Computed values

formula; space group; method; result
Zr2V2C3; C2/m; r²SCAN; "C44 145 GPa; C55 123 GPa; C66 175 GPa; C15 45.4 GPa; C25 -25.1 GPa; C35 16.1 GPa"
CrFeGaC; P-3m1; r²SCAN; "C11 296 GPa; C12 99.4 GPa; C13 89.0 GPa; C33 296 GPa; C44 91.3 GPa; C14 -2.7 GPa"